DFT results

Sc₂GaN₃ in I4/mmm
functional: hybrid DFT (HSE06)
computed smallest direct gap: 1.573 eV

KAlTe2 in I4/mcm
functional: HISS
computed band gap: 2.82 eV

zinc-blende GaN in F-43m, (001) in-plane biaxial strain of -1.6%
functional: DFT (r2SCAN)
energy relative to the unstrained cell: 5.207 meV/atom
mean in-plane stress, positive in tension: -4.589 GPa

Hg₆Se₂Te₃S in C2
functional: DFT (PBEsol)
remark: doubtful
mean distance to the nearest neighbour: 2.585 Å
lattice constant a: 7.328 Å
lattice constant b: 12.90 Å
lattice constant c: 7.525 Å
β of the conventional cell: 116.3 °
mean distance from the Hg site to its 6 nearest neighbours: 3.008 Å

Ta₄Cu in Fmmm
functional: PET-OMAD-S (machine-learned potential)
bulk modulus: 177 GPa

TiAgCu₄ in F-43m, strained +3% in shear between [001] and [110]
functional: hybrid DFT (HSE06)
density of states within about 0.2 eV of the Fermi level: 0.485 states/eV per atom
energy relative to the unstrained cell: 2.685 meV/atom
shear stress: 2.175 GPa

Cs2SrMnI6 in Fm-3m
functional: TASK
remark: doubtful
mean electron mass: 1.98 m_e

Au₂ZnSiS₂Te₂ in C2
functional: TM
remark: doubtful: the cell isn't fully relaxed
computed smallest direct gap: 1.502 eV

CsBaCl₃ in P4/mbm
functional: DFT (PBEsol)
elastic constant C44: 5.87 GPa
highest zone-centre vibration of the computed cell: 218.4 cm⁻¹
Poisson's ratio (Hill average): 0.338

CaZnGeSe₄ in I-4
functional: PET-MAD-S 1.6 (machine-learned potential)
volume: 27.9 Å³/atom

InGa₃PAs₃ in Amm2
functional: DFT (r2SCAN)
energy of formation: -0.41 eV/atom

YTlGeBr₆ in P312
functional: DFT (PBEsol)
lowest optical phonon at the zone centre (negative if imaginary): 19.92 cm⁻¹
mean electronic relative permittivity: 4.414
long-wavelength refractive index (mean over directions): 2.101
birefringence (extraordinary less ordinary index): -0.113

InGaBAlP₄ in Pm
functional: DFT (r2SCAN)
mean distance from Ga to its 4 nearest neighbours: 2.379 Å
mean distance from B to its 4 nearest neighbours: 2.127 Å

Sr₅MgSe₆ in C2/m
functional: hybrid DFT (HSE06)
computed band gap: 3.17 eV

MgHgZn₂S₄ in I-42m
functional: hybrid DFT (HSE06)
computed band gap: 2.68 eV

GaAlS₂Se in Cm
functional: HISS
computed band gap: 3.59 eV

BeHg₃Te₄ in P3m1
functional: hybrid DFT (HSE06)
computed band gap: 0.43 eV

InY4Ga3 in P4/mmm
functional: DFT (PBEsol)
lowest optical phonon at the zone centre (negative if imaginary): 53.41 cm⁻¹
resistivity from phonons at 300 K (in the basal plane): 24.99 μΩ cm
resistivity from phonons at 300 K (along c): 25.32 μΩ cm
electron-phonon coupling constant λ: 0.258
electrons' mean free path at 300 K: 9.385 nm

ZnCd3Te4 in R3m
functional: revTPSS
mean electron mass: 0.08 m_e

Zr₃Ag₃Cu₂ in P-62m
functional: EAM (force field)
remark: doubtful: it relaxed to a cell whose proportions differ from the given one's by over 8%
shear modulus (Hill average): 32.97 GPa
Young's modulus (Hill average): 90.76 GPa
elastic constant C11: 149.5 GPa
elastic constant C12: 101.6 GPa
elastic constant C13: 109.7 GPa
elastic constant C33: 164.6 GPa

PtAg in Fddd
functional: HISS
computed band gap: 0.00 eV

Pd5Ga in P-62m
functional: DFT (PBEsol)
remark: doubtful
density of states within about 0.2 eV of the Fermi level: 0.849 states/eV per atom

RbCsAg₃AuP₂ in Cm
functional: hybrid DFT (HSE06)
energy of formation: -0.28 eV/atom

Zn3Ga2 in P-3m1
functional: hybrid DFT (HSE06)
density of states within about 0.2 eV of the Fermi level: 0.245 states/eV per atom